r²SCAN+rVV10 gives a bilayer of GaSe-type Ga2SSe (S-Ga-Ga-Se from the bottom) in AbbA BccB stacking (atomic planes listed from the bottom, A/B/C for anions and a/b/c for cations) (remark: not checked against measurements) a potential step ΔV (upper minus lower vacuum) of 411.9 mV and a net number of electrons transferred per unit area from the lower layer to the upper layer of 0.83 ×10¹² cm⁻².
HSE06-D3(BJ) on r²SCAN+rVV10 geometries predicts that a bilayer of GaSe-type Ga2SSe (S-Ga-Ga-Se from the bottom) on HfS2 in AbC BccB stacking (sites lettered from the bottom, anions in capitals, strained to a common lattice) (remark: not checked against measurements) has a potential step ΔV (upper minus lower vacuum) of 198.2 mV.
optB86b-vdW gives a parallel heterobilayer of MgBr2 on ZrSe2 with AbC BcA stacking (sites labeled bottom to top, uppercase for anions and lowercase for cations, strained to the same lattice parameter) (remark: not checked against measurements) a potential step ΔV (upper minus lower vacuum) of 86.5 mV, an interlayer shear mode (SM) frequency for rigid layers of 12.2 1/cm and a layer-breathing mode (LBM) frequency for rigid layers of 31.1 1/cm.
HSE06-D3(BJ) on r²SCAN+rVV10 geometries predicts that a parallel bilayer of H-WTe2 on ZrS2 in AbC AbA stacking (sites labeled bottom to top, uppercase for anions and lowercase for cations, strained to the same lattice parameter) (remark: not checked against measurements; rough, as the gap is nearly or fully closed) has a potential step ΔV (upper minus lower vacuum) of 188.9 mV.